Formula & Symmetry & System & experiment & Functional & Remark & Result \\
\hline
InSbS & Cm & - & - & DFT (LDA) & - & atomic volume 26.0 Å³/atom \\
rubidium thallium iodide RbTl3I4 & No. 65 & neutral H interstitial defect, 32 atoms/cell & - & DFT-HSE06 & - & calculated energy gap between occupied and unoccupied states 1.436 eV; total spin moment per cell 1 Bohr magnetons; largest local spin magnetic moment μ_spin 0.538 Bohr magnetons \\
Rb3LuSc2Po6 & No. 12 & - & - & DFT-HSE06 & - & calculated band gap Eg 1.50 eV \\
Ag3GeS4 & Pmn21 & neutral S vacancy (site 2 of 3), 32-atom cell & - & DFT-PBEsol & - & mean density of states in a window of roughly ±0.4 eV centred on EF 0.464 states/eV per atom \\
ScCo4Sb2 & P42/mnm & - & - & MACE-MPA-0 (machine-learned potential) & - & lowest ω_opt(Γ) (< 0 if imaginary) 47.30 1/cm \\
intermetallic Au3Cu13 & No. 38 & Ag substitutional on Au (next to 2 Au and 10 Cu), 1 of 6 replaced & - & r²SCAN+SOC & - & mean density of states in a window of roughly ±0.4 eV centred on EF 0.282 states/eV per atom \\
NdIrSi3 & I4mm & - & - & DFT-PBEsol & - & unit-cell parameter a 4.184 Å; unit-cell parameter c 9.805 Å \\
(10-10) intermetallic Sc4Pd2CuIn surface & No. 166 & t_film = 4.1 Å & - & HSE12 & doubtful: it includes the strain energy of another functional's geometry & surface energy γ 1.41 J m-2 \\
CrAsSe & No. 29 & neutral vacancy on the Se sublattice, 24 atoms per supercell, pure elements as reference & - & DFT (LDA) & doubtful: it includes the strain energy of another functional's geometry & formation enthalpy 3.25 eV \\
zirconium aluminum phosphide Zr6Al2P & No. 189 & neutral Zr self-interstitial, 27 atoms/cell & - & DFT (LDA) & - & mean density of states in a window of roughly ±0.4 eV centred on EF 0.918 states/eV per atom \\
yttrium gold selenide Y5AuSe4 & No. 87 & (100)-oriented surface, t_film = 18.1 Å & - & DFT-PBEsol & - & mean density of states in a window of roughly ±0.2 eV centred on EF 0.485 states/eV per atom \\
Cu2ZnGa2Se5 & Cm & - & - & DFT-r2SCAN & doubtful: the gap is so narrow that the bands may be inverted & harmonic mean of the directional hole effective masses 0.557 m_e \\
hafnium tantalum molybdenum carbide HfTa2MoC3 & No. 160 & (11-20)-oriented surface, t_film = 6.2 Å & - & DFT-HSE06 & - & calculated band gap Eg 0.00 eV \\
intermetallic TaMoIr4Co2 & No. 6 & - & - & MGGAC & - & calculated band gap Eg 0.00 eV \\
(101) intermetallic RhSn2 surface & No. 140 & t_film = 8.5 Å & - & DFT-r2SCAN & doubtful & mean density of states in a window of roughly ±0.2 eV centred on EF 0.533 states/eV per atom \\
barium indium aluminum telluride BaInAlTe4 & No. 125 & (101)-oriented surface, t_film = 8.1 Å & - & vdW-DF3-opt1 & doubtful: it includes the strain energy of another functional's geometry & surface energy γ 0.52 J m-2 \\
(110) intermetallic LaPd2Sn2 surface & No. 12 & t_film = 13.0 Å & - & rev-vdW-DF2 & doubtful: it includes the strain energy of another functional's geometry & surface energy γ 1.19 J m-2 \\
copper niobium oxide CuNbO3 & No. 2 & - & CuNbO3 (monoclinic, C2/m): band gap 2.0 eV & DFT-HSE06 & - & calculated maximum gap around the Fermi energy 2.398 eV; calculated energy gap between occupied and unoccupied states 2.398 eV \\
delafossite CuAlO2 & R-3m & Be substituting for Al, 1 in 7 & - & PET-OMat-S+D3(BJ) (machine-learned potential) & - & substitution energy 2.50 eV \\
intermetallic SrZn3Ga & No. 107 & Sn substitutional on Ga, 1 of 5 replaced & - & DFT-r2SCAN & - & unit-cell parameter a 4.360 Å; unit-cell parameter c 10.75 Å; average of the 5 shortest interatomic distances from the doping site 2.748 Å; ΔV_atom/V_atom 1.849 % \\
lithium technetium fluoride LiTcF6 & No. 225 & neutral vacancy on the F sublattice, 32 atoms per supercell, pure elements as reference & - & DFT-PBEsol & - & formation enthalpy 4.01 eV \\
magnesiocoulsonite (MgV2O4) & - & Cr substitutional on Mg, 1 of 4 replaced & - & DFT-PBEsol & not the ground state & unit-cell parameter a 8.351 Å; average of the 4 shortest interatomic distances from the doping site 1.959 Å; ΔV_atom/V_atom 0.255 % \\
intermetallic Ti4Pd & No. 139 & W substitutional on Ti (next to 1 Pd and 13 Ti), 1 of 20 replaced & - & HSE03 & - & mean density of states in a window of roughly ±0.4 eV centred on EF 0.811 states/eV per atom \\
barium hexafluoronickelate(IV) (BaNiF6) & - & slab model of the (11-20) surface, approximately 11 Å thick & - & DFT-HSE06 & - & calculated Eg^dir 3.691 eV \\